DFT results

HSE06 predicts that HfPtGe (P6_3mc, #186) has an average DOS within approximately ±0.2 eV of the Fermi level of 0.203 states/eV per atom.
PBEsol gives MnFeAl2 (P4/mmm) (+2% biaxial strain in the (100) plane, other dimensions held) an average DOS within approximately ±0.2 eV of the Fermi level of 0.836 states/eV per atom, a mean Fermi velocity ⟨vF⟩ of 2.471 10⁵ m/s, a degree of spin polarisation around EF of -56.34 %, a max. atomic spin moment ms of 2.294 μB, an elastic strain energy of 11.02 meV atom⁻¹ and an average of the two in-plane principal stresses (tension taken as positive) of 6.887 GPa.
HSE06 predicts that NbIr2Cu (P4/mmm, #123) has an average DOS within approximately ±0.2 eV of the Fermi level of 0.167 states/eV per atom, a mean Fermi velocity ⟨vF⟩ of 7.024 10⁵ m/s, a Voigt–Reuss–Hill shear modulus of 125.3 GPa, an E_Hill of 327.0 GPa, an elastic modulus C11 of 398.9 GPa and an elastic modulus C12 of 195.8 GPa.
HSE06 predicts that Ti6HfAl (P-6m2, #187) ((0001) biaxial strain, ε = +0.5%) has an average DOS within approximately ±0.2 eV of the Fermi level of 0.575 states/eV per atom, an elastic strain energy of 0.704 meV atom⁻¹ and an average of the two in-plane principal stresses (tension taken as positive) of 1.222 GPa.
PBEsol+SOC gives Ba2CoSi (R3m, #160) an average DOS within approximately ±0.2 eV of the Fermi level of 1.208 states/eV per atom.
WC gives V3Mo2 (R-3m, #166) (-2.25% uniaxial deformation along [0001], cell otherwise fixed) an average DOS within approximately ±0.2 eV of the Fermi level of 0.881 states/eV per atom.
r2SCAN+SOC gives Cu2ZrP2 (P-3m1, #164) (+1.5% uniaxial deformation along [0001]) an average DOS within approximately ±0.2 eV of the Fermi level of 0.132 states/eV per atom, an elastic strain energy of 2.172 meV atom⁻¹ and a uniaxial stress σ (positive in tension) of 2.921 GPa.
PBEsol+U predicts that europium dicarbide (I4/mmm, #139) (remark: doubtful: the result may owe much to the strain of another method's geometry) has an average DOS within approximately ±0.2 eV of the Fermi level of 0.615 states/eV per atom, a mean Fermi velocity ⟨vF⟩ of 1.854 10⁵ m/s, a degree of spin polarisation around EF of 84.14 % and a max. atomic spin moment ms of 6.531 μB.
LDA predicts that RuNi2Cu (P-6m2) (+1% biaxial strain in the (11-20) plane) has an average DOS within approximately ±0.2 eV of the Fermi level of 1.092 states/eV per atom and a mean Fermi velocity ⟨vF⟩ of 3.159 10⁵ m/s.
r²SCAN predicts that W2VMo (Fm-3m, #225) has an average DOS within approximately ±0.2 eV of the Fermi level of 0.430 states/eV per atom and a mean Fermi velocity ⟨vF⟩ of 7.110 10⁵ m/s.
HSE06 predicts that TiLiB (Cmcm, #63) has an average DOS within approximately ±0.2 eV of the Fermi level of 0.403 states/eV per atom.
r²SCAN predicts that Al4NP2Sb (P3m1, #156) has an average DOS within approximately ±0.2 eV of the Fermi level of 0.088 states/eV per atom.